Computed values

r2SCAN+D3(BJ) run on SiF4 in No. 139, 2 GPa finished: lattice parameter a = 3.542 Å, density ρ = 3.571 g/cm^3, mean nearest-neighbor separation = 1.660 Å, mean distance between the silicon site and the 6 closest atoms = 1.709 Å; vs observed: SiF4 (phase not stated) at ambient pressure: density 2.133 g/cm³ (90 K)
HSE06 run on half-Heusler HfNiSi, 4 GPa finished: calculated bandgap = 0.90 eV
PBE run on SrPbTi2O6 in No. 121, +0.75% isotropic strain within the (110) plane finished: lattice parameter a = 5.591 Å, c = 7.987 Å, density ρ = 6.473 g/cm^3, mean nearest-neighbor separation = 2.125 Å, smallest first-neighbour distance of titanium = 1.970 Å, maximum first-shell Ti–neighbour separation r_max = 1.999 Å
PET-OMat-S (machine-learned potential) run on Th2BiN2 in No. 139, 1 GPa finished: lowest optical phonon frequency at Γ (imaginary shown as negative) = 54.08 cm^-1
PBE+U run on La2Mn2SiO7 in No. 18 finished: total magnetic moment per atom = 0.00 μB/atom
PW91 run on ZrWN2 in R-3m, on the lattice of ZrTiN2 finished: electronic DOS in a window of about ±0.2 eV centered on the Fermi energy = 0.448 states/eV per atom, Fermi-surface average of vF = 6.403 10⁵ m/s
B3LYP run on Ba2TiSnO6 in No. 123 finished: calculated minimum direct band gap = 4.686 eV
mBJ run on BaSr2Hf3O9 in No. 123 finished: calculated minimum direct band gap = 5.550 eV
PBE+D3(BJ) run on VSn3S6Se2 in P2/m finished: electronic DOS in a window of about ±0.4 eV centered on the Fermi energy = 0.352 states/eV per atom, spin polarisation of the electronic states near the Fermi level = 49.62 %, largest on-site spin moment = 0.847 μB
PBEsol+D3 run on AlCl3 in No. 12, uniaxial strain ε = +1% along [010] finished: energy difference ΔE with respect to the unstrained lattice = 0.474 meV/atom, stress along the uniaxial loading direction (positive for tension) = 0.719 GPa
PBEsol run on InGaSn2O6 in R3 finished: effective mass of electrons = 1.00 m0
MACE-MPA-0 (machine-learned potential) run on Nb3Mo3CuAl in No. 146, [11-20], [0001] shear strain component = +1.2% finished: energy difference ΔE with respect to the unstrained lattice = 0.815 meV/atom, tangential stress = 1.351 GPa
LAK run on W3Nb3Co7 in R3m finished: calculated bandgap = 0.00 eV
MACE-MPA-0 (machine-learned potential) run on ordered Hf0.25Zr0.75N in No. 187 finished: mean atomic volume = 12.1 Å^3/atom
PBEsol run on Li8SnO6 in No. 148 finished: calculated bandgap = 3.70 eV
PBE+D3(BJ) run on MoSSe in No. 164, -1.5% isotropic strain within the (0001) plane finished: energy difference ΔE with respect to the unstrained lattice = 6.973 meV/atom, average in-plane stress (tensile positive) = -3.961 GPa